Calculated properties

When a 2D slab of monoclinic AsClSe [C2/m] (2 layers) is calculated with HSE06+D3, the ionization potential is 6.4 eV.
When a 2D slab of Se10SnZr4 is calculated with HSE06, the ionization potential is 6.3 eV.
When a 2D slab of hexagonal In2SSe [P63mc] (2 layers) is calculated with r²SCAN+D3(BJ)-ATM+SOC, the ionization potential is 6.0 eV.
When the rhombohedral Ge4S2Se3Sn (11-20) surface [R3m] (7.8 Å film) is calculated with r²SCAN-L (remark: doubtful: the cells may differ in a second way, such as a distortion that only some of them made, so their differences needn't come from the stated change), the ionization potential is 4.9 eV.
We ran r²SCAN+D3(BJ) on the (010) surface of BaZnO2 [Pna21] (3.7 Å film) and found that its ionization potential is 3.7 eV.
We ran r2SCAN on the tetragonal AsAuO4 (100) surface [I-4] (12.1 Å film) and found that its ionization potential is 8.2 eV.
We ran r2SCAN on the trigonal Ag2LaLiP2 (10-10) surface [P-3m1] (14.8 Å film) and found that its ionization potential is 4.6 eV.
When the tetragonal Ca2CuFeO3S (100) surface [P4/nmm] (7.5 Å film) is calculated with r2SCAN, the ionization potential is 3.9 eV.
When the orthorhombic Ge2Sn (110) surface [Imma] (8.0 Å film, hydrogen-capped) is calculated with r2SCAN, the ionization potential is 4.9 eV.
We ran r²SCAN+D4 on the rhombohedral AuNa2Rb3Sb2 (11-20) surface [R-3m] (11.5 Å film) and found that its ionization potential is 2.7 eV.
When a 2D slab of rhombohedral uranium difluoride dioxide [R-3m] (4 layers) is calculated with r2SCAN, the ionization potential is 9.1 eV.
We ran PBEsol on the trigonal Cd2HgMgTe4 (11-20) surface [P3m1] (9.2 Å film) and found that its ionization potential is 5.4 eV.
We ran TM on a 2D slab of orthorhombic germanous oxide [Pca21] (1 layer) and found that its ionization potential is 5.9 eV.
We ran r2SCAN on Br substituting for Cl in a sheet of SbSeCl (1 in 12) (remark: doubtful) and found that its ionization potential is 6.0 eV.
We ran r2SCAN on the monoclinic AlGa3N4 (010) surface [Cm] (4.7 Å film) and found that its ionization potential is 5.7 eV.
We ran LDA on the trigonal CdMgSe3Zn (11-20) surface [P3m1] (8.3 Å film) and found that its ionization potential is 6.1 eV.